Relaxed structures from a DFT study of Mn on Al's site at the Al core of the 30° Shockley partial in AlAs (F-43m)

They can include metastable forms and reference structures, such as a clean host or a free molecule. Learned potentials proposed many of the starting structures, and made any amorphous part.

The defect in the dipole's cell (Al287As288Mn, charge -2, net moment 4 μB), relaxed in r2SCAN:
576
Lattice="21.4726 -19.6914 0.9582 20.3661 19.6914 -0.876 0 0 16.0645" pbc="T T T"
As 12.513 9.423 -0.385
Al 14.85 10.243 -0.257
Al 28.772 10.245 -0.308
As 17.219 6.14 -0.21
As 24.189 6.132 -0.176
Al 26.502 6.948 -0.229
Al 19.542 6.954 -0.176
As 19.516 9.411 -0.187
As 26.468 9.405 -0.231
Al 21.836 10.228 -0.18
As 14.872 12.699 -0.231
Al 17.201 13.518 -0.151
Al 24.154 13.507 -0.17
Al 24.261 3.674 -0.122
As 21.839 12.686 -0.141
As 17.267 15.975 -0.057
As 24.184 15.965 -0.091
Al 15.213 0.41 0.026
Al 19.595 16.802 -0.035
As 12.961 -0.448 0.092
Al 26.903 -2.868 0.212
As 31.617 -3.621 0.303
Al 12.997 -2.909 0.271
Al 31.644 -6.066 0.447
Al 10.744 -6.282 0.469
As 10.759 -3.871 0.474
As 8.404 -7.006 0.601
Al 6.12 -2.883 0.725
Mn 33.997 -2.817 0.83
As 6.181 -0.414 0.884
Al 3.932 0.436 0.97
As 41.263 -0.424 1.077
Al 38.96 0.4 1.143
As 4.237 2.886 1.214
As 34.236 -0.336 1.293
Al 6.601 3.68 1.283
As 6.656 6.146 1.374
Al 34.548 3.744 1.487
As 34.586 6.199 1.52
Al 9.003 6.94 1.546
As 32.23 3.046 1.647
Al 11.349 10.289 1.596
As 11.436 2.816 1.659
As 13.706 6.139 1.701
Al 29.957 7.01 1.663
As 29.939 9.456 1.681
Al 13.757 3.677 1.776
Al 27.73 3.679 1.827
As 20.71 6.134 1.839
As 27.665 6.143 1.772
Al 23.027 6.949 1.831
Al 16.038 6.956 1.784
As 16.023 9.414 1.762
As 22.996 9.406 1.824
Al 18.349 10.233 1.819
Al 25.31 10.223 1.786
As 25.303 12.678 1.821
As 9.571 -0.605 1.86
As 30.103 -0.427 1.914
As 18.461 2.861 1.884
As 25.423 2.857 1.89
Al 20.778 3.677 1.897
As 18.365 12.692 1.857
Al 20.687 13.513 1.877
Al 23.061 16.806 1.942
As 23.258 -0.422 2.032
Al 11.759 0.391 2.045
Al 18.611 0.408 2.039
Al 25.567 0.398 1.998
As 20.742 15.972 1.964
As 16.312 -0.415 2.079
As 18.753 -16.82 2.218
Al 21.066 -15.99 2.178
Al 21.138 -6.148 2.246
As 21.077 -3.692 2.174
Al 16.433 -2.871 2.2
Al 23.394 -2.877 2.175
As 21.141 -13.527 2.252
Al 16.526 -12.689 2.314
Al 23.464 -12.708 2.258
As 16.531 -10.232 2.335
As 23.489 -10.246 2.282
Al 18.844 -9.42 2.287
Al 25.817 -9.431 2.322
As 18.822 -6.963 2.266
As 25.808 -6.971 2.29
Al 14.18 -6.161 2.345
As 14.138 -3.705 2.292
As 28.086 -3.686 2.264
Al 30.424 -2.846 2.255
Al 32.239 0.688 2.299
Al 28.139 -6.144 2.352
Al 9.565 -2.985 2.428
As 30.499 -10.273 2.459
Al 11.896 -9.451 2.464
As 11.884 -7.007 2.49
As 32.844 -6.926 2.489
Al 7.245 -6.195 2.623
Al 35.195 -6.12 2.732
As 7.257 -3.749 2.687
As 35.282 -3.688 2.841
Al 7.522 0.4 2.817
Al 37.594 -2.898 2.941
As 2.833 -0.42 2.979
Al 0.543 0.417 3.038
As 37.817 -0.432 3.137
Al 35.52 0.404 3.233
As 7.813 2.829 3.282
As 35.673 2.883 3.468
Al 33.433 7 3.547
Al 10.185 3.593 3.601
As 10.182 6.08 3.583
As 12.514 9.423 3.629
Al 31.142 3.833 3.687
As 31.101 6.267 3.672
Al 12.51 6.947 3.685
Al 28.781 10.251 3.705
As 14.948 2.857 3.822
As 28.889 2.858 3.826
As 17.215 6.134 3.806
As 24.194 6.135 3.837
Al 19.54 6.951 3.841
Al 26.506 6.958 3.783
As 19.518 9.409 3.828
As 26.474 9.416 3.783
Al 14.852 10.234 3.762
Al 21.839 10.229 3.836
As 14.874 12.691 3.788
Al 24.166 13.513 3.845
As 21.95 2.857 3.914
Al 17.276 3.676 3.873
Al 24.259 3.676 3.89
As 21.849 12.689 3.873
Al 17.203 13.514 3.871
As 24.216 15.976 3.922
As 19.794 -0.419 4.045
As 26.695 -0.42 4.039
Al 22.094 0.402 4.027
Al 29.007 0.376 3.952
As 17.285 15.971 3.981
Al 19.604 16.803 3.995
Al 15.104 0.406 4.06
As 22.219 -16.81 4.178
Al 17.604 -15.986 4.243
Al 24.551 -15.983 4.186
As 17.604 -3.694 4.206
As 24.569 -3.696 4.207
Al 19.91 -2.874 4.172
Al 26.894 -2.87 4.236
As 12.789 -0.429 4.153
As 17.672 -13.521 4.307
As 24.627 -13.521 4.268
Al 19.985 -12.703 4.267
Al 26.964 -12.708 4.33
As 20.002 -10.241 4.292
As 26.998 -10.241 4.343
Al 22.322 -9.425 4.286
As 15.352 -6.971 4.34
As 22.306 -6.966 4.263
Al 24.631 -6.153 4.284
Al 17.659 -6.15 4.275
Al 12.96 -2.883 4.29
As 13.068 -10.249 4.446
Al 15.373 -9.424 4.354
Al 29.335 -9.417 4.442
As 29.349 -6.942 4.385
As 31.719 -3.58 4.352
Al 10.703 -6.16 4.49
Al 31.684 -6.064 4.465
As 10.663 -3.69 4.499
As 8.4 -6.991 4.616
Al 6.17 -2.889 4.737
Al 34.118 -2.858 4.815
As 6.377 -0.424 4.852
Al 32.284 0.674 4.89
Al 4.062 0.416 4.961
As 41.218 -0.422 5.109
Al 38.919 0.409 5.175
As 4.259 2.875 5.223
As 34.419 -0.439 5.271
Al 6.614 3.676 5.284
As 6.663 6.143 5.381
Al 34.569 3.764 5.492
As 34.592 6.212 5.54
Al 9.006 6.939 5.557
Al 11.35 10.276 5.613
As 11.402 2.795 5.689
As 32.281 3.006 5.664
As 13.697 6.123 5.719
Al 29.949 7.023 5.696
As 29.935 9.466 5.705
Al 13.739 3.656 5.798
Al 27.718 3.685 5.817
As 27.66 6.147 5.786
Al 16.033 6.943 5.801
Al 23.029 6.948 5.845
As 16.024 9.402 5.777
As 22.996 9.404 5.839
Al 18.351 10.225 5.835
Al 25.311 10.219 5.802
As 25.301 12.673 5.841
As 18.465 2.86 5.897
As 25.414 2.859 5.904
Al 20.781 3.676 5.912
As 20.712 6.133 5.854
As 18.372 12.683 5.871
Al 20.694 13.509 5.89
As 16.329 -0.42 6.05
As 30.277 -0.363 5.958
Al 18.623 0.407 6.031
Al 25.535 0.401 6.026
As 20.759 15.969 5.98
Al 23.074 16.81 5.952
As 23.235 -0.424 6.057
As 18.747 -16.816 6.237
Al 21.063 -15.987 6.197
As 21.073 -3.692 6.195
Al 16.433 -2.875 6.203
Al 23.39 -2.878 6.195
Al 11.632 0.376 6.191
As 21.14 -13.523 6.268
Al 16.533 -12.685 6.33
Al 23.463 -12.7 6.275
As 23.493 -10.238 6.297
Al 18.845 -9.419 6.305
Al 25.824 -9.422 6.34
As 18.82 -6.962 6.286
As 25.822 -6.959 6.306
Al 14.183 -6.165 6.349
Al 21.136 -6.149 6.265
As 14.138 -3.71 6.282
As 28.127 -3.665 6.27
Al 30.464 -2.797 6.292
As 16.533 -10.229 6.356
Al 28.156 -6.129 6.369
As 30.499 -10.274 6.474
Al 11.895 -9.453 6.457
As 11.885 -7.01 6.454
As 32.84 -6.938 6.516
Al 7.242 -6.204 6.647
Al 9.547 -2.983 6.604
Al 35.187 -6.151 6.746
As 7.242 -3.76 6.73
As 35.23 -3.691 6.866
Al 37.582 -2.881 6.946
As 2.861 -0.414 6.945
Al 0.566 0.418 7.021
Al 7.389 0.426 6.963
As 9.564 -0.595 7.14
As 37.764 -0.419 7.184
Al 35.458 0.429 7.312
As 7.781 2.855 7.311
As 35.662 2.892 7.485
Al 10.168 3.601 7.627
As 10.175 6.085 7.601
Al 33.426 7.004 7.564
As 12.514 9.42 7.646
Al 31.124 3.761 7.674
As 31.11 6.214 7.676
Al 12.508 6.945 7.701
Al 28.771 10.246 7.726
As 14.964 2.857 7.835
As 28.855 2.883 7.831
As 17.221 6.135 7.82
Al 26.501 6.949 7.803
As 19.519 9.407 7.845
As 26.468 9.406 7.802
Al 14.853 10.23 7.773
As 14.88 12.691 7.798
Al 29.032 0.429 7.911
As 21.948 2.856 7.933
Al 17.283 3.681 7.886
Al 24.259 3.675 7.909
As 24.188 6.133 7.856
Al 19.544 6.951 7.856
Al 21.839 10.226 7.852
As 21.844 12.684 7.891
Al 17.212 13.509 7.881
Al 24.158 13.506 7.862
As 24.191 15.964 7.943
As 26.727 -0.412 8.026
As 17.278 15.968 7.978
Al 19.608 16.803 8.001
As 12.96 -0.449 8.123
As 19.766 -0.416 8.068
Al 15.212 0.409 8.058
Al 22.072 0.4 8.051
As 22.227 -16.81 8.189
Al 24.559 -15.985 8.194
As 17.588 -3.691 8.224
As 24.584 -3.69 8.217
Al 19.896 -2.872 8.188
Al 26.912 -2.864 8.242
Al 17.605 -15.991 8.264
As 17.67 -13.525 8.325
As 24.63 -13.523 8.278
Al 19.984 -12.705 8.285
Al 26.968 -12.717 8.342
As 20.004 -10.243 8.308
Al 22.325 -9.425 8.303
As 22.311 -6.965 8.278
Al 17.649 -6.148 8.292
Al 24.636 -6.149 8.298
Al 12.996 -2.909 8.303
As 26.998 -10.248 8.358
Al 15.364 -9.423 8.371
As 15.339 -6.967 8.359
As 29.344 -6.948 8.405
As 31.692 -3.594 8.388
As 13.051 -10.234 8.464
Al 29.334 -9.424 8.459
Al 10.743 -6.281 8.501
Al 31.677 -6.078 8.494
As 10.758 -3.871 8.506
As 8.403 -7.005 8.634
Al 6.125 -2.883 8.758
Al 34.051 -2.823 8.86
As 6.183 -0.414 8.917
Al 3.934 0.437 9.003
As 41.265 -0.423 9.11
Al 38.965 0.406 9.176
As 4.238 2.887 9.247
As 34.213 -0.378 9.275
Al 6.602 3.679 9.315
As 6.656 6.145 9.406
Al 34.545 3.743 9.52
As 34.583 6.195 9.553
Al 9.002 6.937 9.579
Al 11.349 10.27 9.633
As 11.436 2.815 9.691
As 32.236 3.017 9.675
As 13.707 6.136 9.733
Al 29.955 7.009 9.697
As 29.938 9.456 9.715
Al 13.757 3.674 9.808
As 27.663 6.143 9.804
Al 16.04 6.948 9.814
As 16.028 9.404 9.789
Al 25.31 10.222 9.819
As 9.571 -0.605 9.895
As 30.08 -0.432 9.949
As 18.46 2.861 9.917
As 25.42 2.858 9.922
Al 20.777 3.676 9.93
Al 27.726 3.68 9.86
As 20.71 6.133 9.873
Al 23.027 6.949 9.864
As 22.996 9.406 9.857
Al 18.353 10.228 9.85
As 18.371 12.687 9.889
As 25.304 12.677 9.854
Al 20.692 13.51 9.908
Al 25.561 0.4 10.029
As 20.75 15.969 9.996
Al 23.066 16.806 9.974
As 16.312 -0.415 10.112
As 23.254 -0.422 10.062
Al 11.759 0.39 10.077
Al 18.61 0.407 10.072
Al 21.07 -15.99 10.211
As 21.073 -3.693 10.203
Al 16.432 -2.871 10.232
Al 23.389 -2.877 10.201
As 18.755 -16.819 10.251
As 21.141 -13.527 10.284
Al 16.525 -12.693 10.346
Al 23.465 -12.708 10.291
As 23.49 -10.246 10.314
Al 18.842 -9.423 10.318
As 18.82 -6.965 10.297
As 25.811 -6.97 10.322
Al 21.136 -6.15 10.277
As 14.136 -3.704 10.324
As 28.096 -3.689 10.291
Al 30.428 -2.837 10.333
Al 32.213 0.662 10.346
As 16.529 -10.236 10.367
Al 25.819 -9.431 10.355
Al 14.179 -6.161 10.377
Al 28.142 -6.147 10.39
As 30.497 -10.276 10.493
Al 11.895 -9.45 10.498
As 11.883 -7.006 10.523
As 32.841 -6.945 10.536
Al 9.566 -2.985 10.462
Al 7.245 -6.194 10.656
As 7.259 -3.749 10.721
Al 35.189 -6.159 10.756
As 35.237 -3.7 10.841
Al 7.523 0.399 10.851
Al 37.592 -2.893 10.954
As 2.832 -0.42 11.011
Al 0.542 0.416 11.073
As 37.811 -0.435 11.163
Al 35.505 0.36 11.278
As 7.813 2.828 11.315
As 35.661 2.849 11.489
Al 10.185 3.591 11.633
As 10.181 6.077 11.615
Al 33.43 6.997 11.579
Al 31.145 3.817 11.717
As 31.101 6.254 11.701
Al 12.51 6.941 11.718
As 12.514 9.415 11.664
Al 28.78 10.251 11.738
As 17.214 6.133 11.84
Al 26.504 6.958 11.817
As 26.473 9.416 11.817
Al 14.853 10.224 11.784
As 14.877 12.678 11.806
As 14.948 2.857 11.855
As 21.949 2.857 11.947
As 28.886 2.856 11.857
Al 17.276 3.676 11.907
Al 24.258 3.676 11.924
As 24.193 6.135 11.87
Al 19.539 6.95 11.874
As 19.517 9.409 11.862
Al 21.838 10.229 11.869
As 21.849 12.688 11.907
Al 17.202 13.511 11.898
Al 24.165 13.513 11.878
Al 28.993 0.375 11.995
As 17.271 15.969 11.998
As 24.216 15.975 11.956
Al 19.594 16.8 12.016
As 19.793 -0.419 12.078
As 26.684 -0.424 12.068
Al 15.104 0.406 12.093
Al 22.093 0.401 12.06
As 22.219 -16.812 12.212
Al 24.551 -15.985 12.219
As 17.603 -3.695 12.238
As 24.558 -3.7 12.23
Al 19.909 -2.874 12.204
As 12.789 -0.429 12.186
Al 17.596 -16.002 12.275
As 17.665 -13.534 12.339
As 24.626 -13.523 12.3
Al 19.979 -12.71 12.3
As 19.998 -10.247 12.324
Al 22.318 -9.43 12.318
As 22.301 -6.971 12.293
Al 17.658 -6.151 12.307
Al 24.626 -6.157 12.315
Al 12.96 -2.882 12.323
Al 26.878 -2.875 12.258
Al 26.962 -12.711 12.363
As 26.995 -10.244 12.376
Al 15.372 -9.427 12.386
As 15.351 -6.973 12.372
As 29.344 -6.948 12.422
As 31.703 -3.588 12.404
As 13.067 -10.251 12.478
Al 29.332 -9.423 12.478
Al 10.703 -6.159 12.523
Al 31.679 -6.074 12.514
As 10.664 -3.69 12.533
As 8.4 -6.99 12.649
Al 6.17 -2.89 12.77
Al 34.102 -2.874 12.878
As 6.376 -0.424 12.886
Al 32.282 0.648 12.936
Al 4.061 0.414 12.994
As 41.209 -0.424 13.139
Al 38.905 0.401 13.221
As 34.418 -0.455 13.324
As 4.258 2.873 13.256
Al 6.613 3.673 13.316
As 6.661 6.14 13.413
Al 34.566 3.75 13.52
As 34.59 6.201 13.568
Al 9.005 6.935 13.59
Al 11.346 10.275 13.647
As 11.401 2.795 13.722
As 32.277 2.988 13.696
Al 29.95 7.02 13.724
As 29.936 9.463 13.734
Al 13.738 3.656 13.832
As 13.697 6.123 13.753
As 27.659 6.146 13.817
Al 16.031 6.948 13.833
As 16.02 9.408 13.81
Al 25.309 10.219 13.836
As 18.465 2.861 13.931
As 25.413 2.857 13.936
Al 20.781 3.676 13.946
Al 27.718 3.683 13.851
As 20.711 6.133 13.888
Al 23.029 6.948 13.879
As 22.995 9.405 13.873
Al 18.347 10.229 13.866
As 18.366 12.687 13.904
As 25.3 12.674 13.874
Al 20.688 13.511 13.922
As 30.263 -0.382 13.986
As 20.748 15.97 14.007
Al 23.065 16.809 13.981
As 16.33 -0.42 14.083
As 23.233 -0.425 14.09
Al 18.624 0.407 14.065
Al 25.533 0.398 14.062
Al 21.058 -15.991 14.228
As 21.072 -3.694 14.226
Al 16.434 -2.875 14.236
Al 23.388 -2.88 14.225
Al 11.632 0.376 14.224
As 18.742 -16.822 14.269
As 21.136 -13.528 14.301
Al 23.459 -12.705 14.307
As 23.487 -10.244 14.329
Al 18.843 -9.422 14.337
As 18.819 -6.964 14.318
As 25.81 -6.968 14.336
Al 21.135 -6.151 14.297
As 14.139 -3.711 14.315
As 28.081 -3.677 14.286
Al 30.412 -2.827 14.339
Al 16.529 -12.69 14.362
As 16.531 -10.233 14.387
Al 25.817 -9.429 14.372
Al 14.184 -6.166 14.382
Al 28.141 -6.139 14.403
As 30.496 -10.28 14.507
Al 11.896 -9.454 14.489
As 11.885 -7.011 14.486
As 32.839 -6.946 14.552
Al 9.547 -2.984 14.638
Al 7.241 -6.204 14.68
Al 35.193 -6.152 14.761
As 7.241 -3.761 14.764
As 35.232 -3.731 14.866
Al 37.547 -2.9 14.967
As 2.856 -0.415 14.976
Al 7.388 0.426 14.996
Al 0.56 0.415 15.053
As 9.563 -0.595 15.175
As 37.749 -0.431 15.22
As 7.781 2.855 15.344
Al 35.446 0.431 15.388
As 35.665 2.899 15.512
As 10.175 6.085 15.634
Al 33.428 7 15.595
Al 10.168 3.601 15.66
Al 31.122 3.763 15.705
As 31.11 6.216 15.704
Al 12.507 6.949 15.735
Al 29.039 0.425 15.948
As 14.964 2.858 15.868
As 28.856 2.88 15.862
Al 17.283 3.684 15.919
As 21.949 2.855 15.966
As 19.767 -0.417 16.101
As 26.73 -0.415 16.059
Al 22.074 0.399 16.085
As 22.223 -16.814 16.221
Al 24.555 -15.989 16.226
Al 19.899 -2.872 16.222
Al 17.603 -15.987 16.296
As 24.625 -13.528 16.31
Al 19.983 -12.704 16.318
As 20.003 -10.242 16.341
Al 22.323 -9.426 16.336
As 22.308 -6.966 16.31
Al 24.633 -6.151 16.331
Al 17.65 -6.148 16.324
As 17.591 -3.691 16.256
As 24.576 -3.692 16.25
As 17.671 -13.522 16.358
Al 26.962 -12.724 16.375
As 26.988 -10.259 16.39
Al 15.364 -9.424 16.403
As 15.34 -6.967 16.391
As 29.324 -6.971 16.434
As 13.052 -10.237 16.494
Al 29.321 -9.436 16.491
